HISS + one-dimensional multiphonon theory with HSE06 coupling run on 4H-SiC, interstitial Fe, M_tot = 2 μ_B at q = 0, M_tot = 1 μ_B at q = -1 (remark: from an extrapolated curve; such values missed their lab check badly, and real capture can be far faster) finished: electron capture cross section by direct multiphonon emission at 300 K for the defect in charge state 0 = 8e-15 cm²
scalar-relativistic r²SCAN run on pair of neutral C and As atoms in vacuum, lowest electronic state identified finished: energy of the HOMO with the atoms 0.125 Å apart = -2.59 eV, energy of the HOMO with the atoms 0.15 Å apart = -2.54 eV, energy of the HOMO with the atoms 0.2 Å apart = -2.52 eV, energy of the HOMO with the atoms 0.25 Å apart = -2.54 eV, energy of the HOMO with the atoms 0.3 Å apart = -2.54 eV, energy of the HOMO with the atoms 0.35 Å apart = -2.01 eV
r²SCAN+rVV10 run on Ti-doped monoclinic HfO2 (P21/c) with 6.25% of cation sites substituted, Hf30Ti2O64 SQS supercell, one configuration, matched to the polar phase's (001) plane at -1% biaxial strain, own lowest-energy orientation finished: beta angle of the monoclinic unit cell = 98.4 °, average volume per cation = 33.35 Å³, average biaxial film stress σf (compressive negative) = -4.9 GPa
rev-vdW-DF2//r²SCAN+rVV10 run on acetic acid adsorbed on bare hexagonal La2O3(0001), molecularly adsorbed at 0.83 per nm² (remark: at best metastable, as a reacted form is lower in r2SCAN+rVV10) finished: adsorption energy (negative if bound) = -0.79 eV
r²SCAN+rVV10//rev-vdW-DF2 run on Al(CH3)3 adsorbed on Ru(0001) precovered with 13.8 Al per nm², 1.02 nm² cell (remark: the same calculation in rev-vdW-DF2 missed its lab check on clean surfaces; an adsorbed state may be short-lived; it binds differently on the clean surface) finished: adsorption energy difference from the bare surface (positive if weaker) = 1.73 eV
PBE0-D3(BJ)//ωB97X-D3(BJ) run on the gas-phase dissociative electron attachment e⁻ + C2F3I → CFICF + F⁻, parent molecule: trifluoroiodoethylene (remark: not checked against measurements) finished: thermochemical reaction threshold ΔE(0 K) = 2.07 eV
r²SCAN+rVV10 run on wurtzite AlN with O on 6.25% of the anion sites and compensating vacancies on 2.08% of the cation sites, (0001) film at 0% biaxial strain, Al47N45O3 cell (remark: this method missed its lab check) finished: high-frequency dielectric constant perpendicular to the c axis = 4.09, ε∞ (E ∥ c) = 4.26
r²SCAN ΔSCF on r²SCAN+rVV10 geometries run on half-monolayer (2×1) phase of O in triply coordinated sites on Mo(110), C atom (in C2H5; bonded to 3 H and C) of reacted AlEt3 (split into C4H10Al (on O) and C2H5 (on Mo)), adsorbed at an areal density of 0.89/nm² (remark: its lab check passed, but had no case like this; other products may be lower) finished: C 1s core-level binding energy (CLBE, Fermi-level reference, aligned to one measured peak) = 284.18 eV
HSE run on an O vacancy with added H near the interface of amorphous HfO2 on amorphous SiO2, 1.2 Å into the amorphous HfO2 from interface 1 (remark: one site in one model; includes a wider rearrangement of the stack; its rebonding leaves an atom further out short of a bond; its depth differs with its charge; this method missed its lab check) finished: Et − Ev (+1/-1), a-HfO2 = 4.55 eV
ωB97M-V//ωB97X-D3(BJ) run on gaseous Nb(SH)2, name: bis(sulfanyl)niobium (remark: the doublet is spin-contaminated, so the true gap may differ much) finished: electronic energy of the doublet relative to the quartet = 0.35 eV
rev-vdW-DF2 run on O substituting for one Ti atom 2.8 Å beneath the Si/Ti-terminated (131) surface of C54 TiSi2, a < b < c setting, O relaxes off-site finished: Δz of O from the topmost clean-surface atoms (positive outward) = -2.14 Å, displacement Δr of O from its nominal lattice site = 1.39 Å, closest oxygen–silicon contact distance = 1.77 Å, closest oxygen–titanium contact distance = 2.00 Å, Bader charge on O = -1.55 e, maximum relaxation distance of any host atom = 0.35 Å
RPBE-D3(0) on r²SCAN+rVV10 geometries run on individual HCl molecule on an unsupported graphene monolayer containing a single-ring six-vacancy cluster with 6 O_C substitutions on its rim (remark: r2SCAN+rVV10 missed its lab check on the few such cases measured; partly strain, at r2SCAN+rVV10's lattice constant) finished: saddle-point energy for passage through the sheet, referenced to the gas phase = 0.76 eV, diffusion barrier through the sheet, starting from the physisorption site = 1.01 eV